First-principles data

At the rVV10 level, substitutional S on the Se site (SSe) (next to 1 In) in InSe3Y (R3m) (1 in 21) shows a calculated largest spacing between adjacent energy levels near the Fermi level of 0.652 eV and a calculated HOMO-LUMO energy gap ΔE_HL of 0.652 eV. According to HSE06, a neutral Si vacancy (site 2 of 3) in Ba2Au2Al6Si3 (I4mm) (26-atom cell) has an average DOS within approximately ±0.4 eV of the Fermi level of 0.223 states/eV per atom. At the optB86b-vdW level, PdV(0 0 1) (P4/nmm) (11.9 Å film) shows an E_vac − E_F of 5.08 eV. At the r2SCAN level, the (001) surface of Hf2CoAu (P21/m) (12.2 Å film) shows an E_vac − E_F of 3.14 eV. According to r2SCAN, NiO4Ta(1 1 0) (I4_1md) (9.3 Å film) has a magnetization M of 0.17 μB/atom. According to HSE06, neutral interstitial Sr (Sr_i) in Pd8PtSr3 (C2/m) (36-atom cell, from the pure elements) (remark: doubtful: it includes the strain energy of another functional's geometry) has a formation enthalpy of 1.56 eV. At the PBEsol level, CoFeMn2(1 0 0) (I4/mmm) (5.2 Å film) (remark: doubtful) shows an E_vac − E_F of 4.70 eV. At the GAM level, B2GeV5 (Fmmm) shows an average DOS within approximately ±0.4 eV of the Fermi level of 0.457 states/eV per atom. At the PBEsol level, barium metavanadate(0 1 0) (P2_1/c) (10.6 Å film) shows a CBM depth below vacuum of 4.50 eV. According to r²SCAN+SOC, a neutral Sn vacancy (site 1 of 2) in ScAgSn2Se4 (P2/m) (32-atom cell, from the pure elements) (remark: doubtful: it includes the strain energy of another functional's geometry) has a formation enthalpy of -0.74 eV. According to WC, a neutral O vacancy (site 1 of 2) in AgBO2 (C2/m) (32-atom cell, from the pure elements) (remark: doubtful: it includes the strain energy of another functional's geometry) has a formation enthalpy of 4.87 eV. At the r2SCAN level, substitutional Cl on the O site (ClO) (next to 1 Nb) in Mg3Nb2O8 (C2/m) (1 in 16) (remark: doubtful: differences from other cells or methods may come from unequal k-meshes, smearings or other settings) shows a largest atomic spin magnetic moment of 0.384 μB. According to BEEF-vdW, Br3ClCs2Hg(1 0 0) (Immm) (8.2 Å film) has an ionization potential (IP) of 5.39 eV. According to PBEsol, Al2As4B4PSb (Cm) has a mean atomic volume of 16.7 A^3/atom. According to r2SCAN, a neutral vanadium-site vacancy (v_V) in CSV2 (R-3m) (28-atom cell) has an average displacement of first-nearest-neighbor atoms away from the defect site of 0.039 Å and a maximum displacement of a host atom from its unrelaxed position of 0.147 Å. At the PBEsol level, a neutral Pb-site vacancy (VPb) (site 2 of 3) in MgPb3S3Se (R3m) (32-atom cell, from the pure elements) shows a formation enthalpy of 2.09 eV. According to PBEsol, scheelite-type BiF4Li(1 0 1) (14.3 Å film) has a CBM depth below vacuum of 1.95 eV. According to HISS+SOC, the (100) surface of Pb2HgS3 (C2/m) (12.0 Å film) has a CBM depth below vacuum of 3.47 eV. At the HISS level, substitutional As on the Se site (AsSe) (site 2 of 6) in a sheet of Bi2SbScSe6 (1 in 24) shows a calculated largest spacing between adjacent energy levels near the Fermi level of 1.126 eV, a total magnetization of the cell of 1 μB and a largest atomic spin magnetic moment of 0.234 μB. At the r2SCAN level, substitutional Pd on the Ag site (PdAg) in AgBa3Sr (Pm-3m) (25% Pd) shows an average DOS within approximately ±0.4 eV of the Fermi level of 1.103 states/eV per atom. According to HSE06, BiLuO4(0 1 0) (P2/c) (10.8 Å film) (remark: doubtful: the cells may differ in a second way, such as a distortion that only some of them made, so their differences needn't come from the stated change) has a calculated min. direct gap of 2.699 eV. According to PBEsol, PbSn2Te3(0 1 0) (Immm) (15.9 Å film) has an ionization potential (IP) of 4.22 eV. At the r²SCAN+rVV10 level, substitutional Hf on the Pt site (HfPt) in 1T-platinum(IV) selenide (1 in 9) shows an a-axis length of 3.687 Å, a c lattice constant of 5.841 Å, a mean dopant–neighbour distance over the 6 closest atoms of 2.663 Å and a change in cell volume per atom of 7.630 %. According to r²SCAN+D3(BJ), substitutional Sn on the In site (SnIn) in Ga5InS6 (P3m1) (1 in 4) has an a-axis length of 3.624 Å, a c lattice constant of 23.54 Å, a mean dopant–neighbour distance over the 4 closest atoms of 2.559 Å and a change in cell volume per atom of -0.135 %.